gaseous GeCl2(NH3), name: amminedichlorogermanium by G0W0@ωB97X-D3(BJ)//ωB97X-D3(BJ) (remark: not checked against measurements) -> binding energy of occupied level 10 (counted from the highest, with levels of like energy grouped) 23.7 eV, binding energy of occupied level 11 (counted from the highest, with levels of like energy grouped) 24.4 eV, binding energy of occupied level 12 (counted from the highest, with levels of like energy grouped) 29.9 eV